Calculated properties

We ran r2SCAN+rVV10 on the reaction [C4H9O3P]H* + Hf(NMe2)4 → [C4H9O3P]Hf(NMe2)3* + HNMe2 (Hf(NMe2)4 = tetrakis(dimethylamido)hafnium) at a full inhibitor layer of butylphosphonic acid (bound by BuPO3H2 → PC4H10O3* + ½ H2; 5.6 per nm²), less one molecule per cell, on clean TiN (100) facet (1.78 nm² cell) (remark: an unconfirmed saddle) and found that its reacting H-N distance at the transition state is 1.02 Å, its reacting Hf-O distance at the transition state is 2.84 Å, its reacting O-H distance at the transition state is 2.08 Å and its reacting Hf-N distance at the transition state is 2.36 Å. When the reaction N-H* + HfCp(NMe2)3 → N-Hf(C5H5)(NMe2)2* + HNMe2 (HfCp(NMe2)3 = (cyclopentadienyl)tris(dimethylamido)hafnium) at a full inhibitor layer of hexafluoroacetylacetone (enol) (bound by Hhfac + NH2* → C5HO2F6* + NH3; 1.7 per nm²) on a-Si3N4 surface bearing 4.3 NH2 groups and 4.3 NH groups per nm² (1.16 nm² cell) is calculated with r2SCAN+rVV10 (remark: an unconfirmed saddle; one patch of a glass that a learned potential made; the slab has a lower form), the d_short(H-N) of the reacting pairs at the TS is 1.03 Å, the longer of the two H-N distances involved in the reaction at the transition state is 2.18 Å, the d_short(Hf-N) of the reacting pairs at the TS is 2.28 Å and the longer of the two Hf-N distances involved in the reaction at the transition state is 2.98 Å. When the reaction O-H* + Hf(NMe2)4 → O-Hf(NMe2)3* + HNMe2 (Hf(NMe2)4 = tetrakis(dimethylamido)hafnium) at a full inhibitor layer of hexanethiol (bound by HexSH + OH* → C6H13S* + H2O; 4.2 per nm²), less one molecule per cell, on a-HfO2 (6.7 OH/nm²) (1.19 nm² cell) is calculated with r2SCAN+rVV10 (remark: an unconfirmed saddle; one patch of a glass that a learned potential made), the reacting H-N distance at the transition state is 1.38 Å, the reacting Hf-O distance at the transition state is 3.62 Å, the reacting O-H distance at the transition state is 1.13 Å and the reacting Hf-N distance at the transition state is 2.20 Å. We ran r2SCAN+rVV10 on the reaction O-H* + HfCp(NMe2)3 → O-Hf(C5H5)(NMe2)2* + HNMe2 (HfCp(NMe2)3 = (cyclopentadienyl)tris(dimethylamido)hafnium) at a full inhibitor layer of acetic acid (bound by AcOH + OH* → C2H3O2* + H2O; 3.4 per nm²) on a-SiO2 (4.1 OH/nm²) (1.45 nm² cell) (remark: an unconfirmed saddle; one patch of a glass that a learned potential made; the slab has a lower form) and found that its reacting H-N distance at the transition state is 1.02 Å, its reacting Hf-O distance at the transition state is 2.79 Å, its reacting O-H distance at the transition state is 2.05 Å and its reacting Hf-N distance at the transition state is 2.51 Å.